DFT results

compound, system, theory, remark, result
a-InGaZnO (In:Ga:Zn = 10:1:1), "In atom (neighbours O at 2.08, 2.10, 2.17, 2.18, 2.26 and 2.27 Å; nearest metal Zn at 3.01 Å; 2.6 Å from the defect) at interstitial H (charge +1; as a hydroxyl; nearest metals In at 2.6 Å, In at 2.6 Å, Zn at 2.7 Å, In at 2.8 Å and In at 3.3 Å)", LAK on r2SCAN geometries, "such values missed their lab check, which had only other elements; a learned potential made the glass", quadrupole coupling C_Q of ¹¹⁵In -204 MHz; field-gradient asymmetry η 0.42
polar orthorhombic (Pca21) HfO2 with Ba on 6.25% of the cation sites and compensating vacancies on 3.12% of the O sites, "clamped to the polar phase's (111) plane at -2% biaxial strain, in its own lowest orientation, one quasi-random Hf30Ba2O62 cell", GGA-PBEsol, not checked against measurements, shortest edge of the pseudocubic cell 4.978 Å; middle edge of the pseudocubic cell 5.068 Å; longest edge of the pseudocubic cell 5.235 Å
amorphous In-Ga oxide (In:Ga = 1:2), "In atom (bonded to 6 O at 2.11 to 2.29 Å) (the higher in coupling of 2 such), defect-free, quenched sample 5", r²SCAN, "such values missed their lab check, which had only other elements; a learned potential made the glass", quadrupole coupling C_Q of ¹¹⁵In 205 MHz; field-gradient asymmetry η 0.50
an adlayer of NO on Ir(100), 1.19 nm² cell, RPBE//rev-vdW-DF2, "a forced packing, past saturation", mean adsorption energy per adsorbate (negative if bound) (14.3 per nm²) -1.22 eV; mean adsorption energy per adsorbate (negative if bound) (15.1 per nm²) -0.93 eV